DFT results

r2SCAN run on F_O in amorphous In-Ga-Zn-O (In:Ga:Zn = 4:1:1), oxygen position formerly bound to one gallium (1.98 Å) and three indium atoms (2.11, 2.23, 2.43 Å) (remark: a learned potential made the glass; not checked against measurements; one site in one model) finished: ΔE_rxn of O vacancy filling (½F₂ reference, charge +2 → +1, EF = EC, negative when favored) = -4.30 eV
PBEsol on HSE06 geometries run on 4H-SiC in P63mc, Fe on Si's site, 4H polytype, charge -2, spin 2, on the hexagonal site of Si, about Cs symmetry, nucleus: Si with 4 C at 1.82 to 1.91 Å, 3.07 Å from the atom with the most spin, mean of 2 alike, the higher in isotropic coupling's size of 2 such (remark: sensitive to the k-mesh; the isotropic part lacks core polarization) finished: ²⁹Si a_iso = -5.60 MHz, silicon-29 dipolar hyperfine coupling constant (A∥ − A_iso)/2 = -0.60 MHz
one-shot HSE06 on r2SCAN+rVV10 orbitals and geometries run on Pca2_1 HfO₂ (001) slab in vacuum (6 cation layers), polar axis c, 1×2 cell, with 2 × (OH⁻ added on the positive face and H⁺ added on the negative face), doped with 1 N for O and 1 F for O per 52 Å² cell, dopants in the outermost cation layer at the polarization's negative face (remark: not checked against measurements; sensitive to the arrangement of H; the k-mesh can miss a band edge) finished: ionization potential (IP) on the positive-polarization side = 7.64 eV, ionisation energy I of the surface with negative bound charge = 7.47 eV, electron affinity E_vac − EC on the side with positive bound polarization charge = 2.39 eV, E_vac − E_CBM at the negative polar face = 2.23 eV, calculated energy band gap (counting any surface states) = 5.25 eV
r2SCAN ΔSCF run on a-InGaO (In:Ga = 1:1), O atom (neighbours Ga at 1.93 Å (which has 3 O), Ga at 1.93 Å (6 O), In at 2.19 Å (6 O); 3.29 Å from the defect) at an O vacancy holding one H (charge -1; as H on metal; the missing O was bonded to 3 In and 1 Ga; nearest metals Ga at 1.7 Å, In at 1.8 Å, In at 2.5 Å, Ga at 3.6 Å and Ga at 3.7 Å) (remark: not checked against measurements; a learned potential made the glass; metals trap two of the electrons, and in HSE06 such forms are almost never as stable as charge +1; without the cell's charged background, about 0.2 eV higher per unit of positive charge) finished: O 1s binding energy relative to the average for oxygen in the defect-free film = -0.65 eV
rev-vdW-DF2 on r2SCAN+rVV10 geometries run on amorphous SiBCN network in which 8% of the atoms are hydrogen (simulation cell Si₂₈B₂₄N₅₄C₈H₁₀), one triplet O2 molecule, lowest-energy interstitial site of one cell, centre 2.52 Å from the nearest pristine host atom, shortest contact with the host O···H 2.30 Å (remark: not checked against measurements; the glass is a bond-switching model; the search can miss sites where the gas takes an electron or reacts) finished: insertion energy (from the gas phase, negative when bound) = -0.25 eV
B3LYP-D4/C-PCM run on third transition state in the aqueous cleavage of the Ge-O bond of GeCl2(OH)-OGeH3 (a cluster model of GeO2) by water, 3 further explicit waters, in pure water, associative path; at this point: H transfer finished: length of the Ge–O bond to the leaving group = 1.891 Å, imaginary frequency (absolute value) = 610 1/cm
PBE0-D3(BJ)//ωB97X-D3(BJ) run on the gas-phase dissociation Ir(CO)(PMe3) → Ir(PMe3) + CO (remark: not checked against measurements) finished: bond dissociation energy at 0 K = 2.52 eV
r2SCAN run on diffusion of the Co self-interstitial along the Σ5 (310)[001] symmetric tilt grain boundary in fluorite CoSi2 (remark: not checked against measurements) finished: migration energy along [001] = 2.14 eV, migration energy along [13̄0] = 2.14 eV, lowest activation energy for migration along the boundary minus that in the bulk = -0.56 eV, migration barrier in the easiest direction minus the bulk's, plus the segregation energy = -0.75 eV